Calculations on GeHf2SiSb2 (P-4m2) (in the GeNb2SiSb2 lattice) with DFT-r2SCAN yield a c-axis resistivity scaling figure of merit (ρ_0λ) of 48.12 10⁻¹⁶ Ω m².
Calculations on La2Ru2GeSi (P4mm) with DFT-r2SCAN yield a c-axis resistivity scaling figure of merit (ρ_0λ) of 12.75 10⁻¹⁶ Ω m².
Calculations on rutile-type ruthenia with r2SCAN+D3(BJ)-ATM yield a c-axis resistivity scaling figure of merit (ρ_0λ) of 14.99 10⁻¹⁶ Ω m².
Calculations on GaSi5 (P-6m2) with DFT-PBEsol yield a c-axis resistivity scaling figure of merit (ρ_0λ) of 6.340 10⁻¹⁶ Ω m².
With DFT-r2SCAN, we obtain for SrAgSi (P6_3/mmc) a c-axis resistivity scaling figure of merit (ρ_0λ) of 76.20 10⁻¹⁶ Ω m².
With DFT-r2SCAN, we obtain for PtCu5 (P4/mmm) a c-axis resistivity scaling figure of merit (ρ_0λ) of 9.775 10⁻¹⁶ Ω m².
Calculations on Ba2CuAgC (P4/mmm) with DFT-r2SCAN yield a c-axis resistivity scaling figure of merit (ρ_0λ) of 19.04 10⁻¹⁶ Ω m².
Calculations on BaNiZnAs2 (I-4m2) with DFT-r2SCAN yield a c-axis resistivity scaling figure of merit (ρ_0λ) of 26.40 10⁻¹⁶ Ω m².
With DFT-r2SCAN, we obtain for CaPd3Ge (P4mm) a c-axis resistivity scaling figure of merit (ρ_0λ) of 16.75 10⁻¹⁶ Ω m².
Calculations on LaAgCuGa3 (P-6m2) with DFT-PBEsol yield a c-axis resistivity scaling figure of merit (ρ_0λ) of 15.40 10⁻¹⁶ Ω m².
With DFT-r2SCAN, we obtain for Ti2MoCu (P4/mmm) a c-axis resistivity scaling figure of merit (ρ_0λ) of 9.189 10⁻¹⁶ Ω m².
With DFT-PBEsol, we obtain for Ru5Ni (P-6m2) (on the lattice of Ru5Pt) a c-axis resistivity scaling figure of merit (ρ_0λ) of 7.977 10⁻¹⁶ Ω m².
Calculations on TiRuGe (P6_3/mmc) with DFT-PBEsol yield a c-axis resistivity scaling figure of merit (ρ_0λ) of 5.963 10⁻¹⁶ Ω m², a Voigt-Reuss-Hill Poisson ratio ν_VRH of 0.397, a longitudinal sound velocity v_l (polycrystalline) of 5.516 km s⁻¹, a S-wave velocity of the polycrystalline material of 2.282 km s⁻¹ and a θ_D from the mean sound velocity of 317.4 K.
With DFT-r2SCAN, we obtain for MgScIrPt (P4mm) a c-axis resistivity scaling figure of merit (ρ_0λ) of 20.55 10⁻¹⁶ Ω m².
With DFT-PBEsol, we obtain for nickel monogermanide (P6/mmm) a c-axis resistivity scaling figure of merit (ρ_0λ) of 6.750 10⁻¹⁶ Ω m² and a relative energy vs. the Pnma polymorph of 95.37 meV per atom.
Calculations on In3P2As (P-3m1) (uniaxially strained by -1% along [0001]) with DFT-PBEsol yield a c-axis resistivity scaling figure of merit (ρ_0λ) of 10.39 10⁻¹⁶ Ω m², an elastic strain energy of 0.418 meV per atom and a uniaxial stress σ (positive in tension) of -0.763 GPa.
Calculations on Hf2NbC2N (I4mm) (in the Hf2ZrC2N lattice) with DFT-r2SCAN yield a c-axis resistivity scaling figure of merit (ρ_0λ) of 18.77 10⁻¹⁶ Ω m².
Calculations on YPd2Al3 (P6/mmm) with DFT-r2SCAN yield a c-axis resistivity scaling figure of merit (ρ_0λ) of 12.90 10⁻¹⁶ Ω m².
With DFT-PBEsol, we obtain for Zr3N2 (R3m) a c-axis resistivity scaling figure of merit (ρ_0λ) of 14.30 10⁻¹⁶ Ω m².
Calculations on BaMg2PtSi (I4mm) with DFT-r2SCAN yield a c-axis resistivity scaling figure of merit (ρ_0λ) of 13.37 10⁻¹⁶ Ω m².
Calculations on Hf2TaCN2 (I4mm) (in the Hf2ZrCN2 lattice) with DFT-r2SCAN yield a c-axis resistivity scaling figure of merit (ρ_0λ) of 29.48 10⁻¹⁶ Ω m².
With DFT-r2SCAN, we obtain for HfAgGa2 (P4/mmm) a c-axis resistivity scaling figure of merit (ρ_0λ) of 10.43 10⁻¹⁶ Ω m².
Calculations on BaMgPtGe2 (I-4m2) with DFT-r2SCAN yield a c-axis resistivity scaling figure of merit (ρ_0λ) of 23.52 10⁻¹⁶ Ω m².
With DFT-r2SCAN, we obtain for Nb4MoAl (P4/mmm) a c-axis resistivity scaling figure of merit (ρ_0λ) of 22.47 10⁻¹⁶ Ω m².